When In on the Cd site in CdMg3O4 [Cmmm] (on 1 of 4 sublattice sites) is calculated with SevenNet-l3i5 (machine-learned potential), the energy of substitution is 0.6 eV.